Calculated properties

Within AM05, InAlGaAs3 in C2221 is found to have a formation energy of -0.30 eV/atom.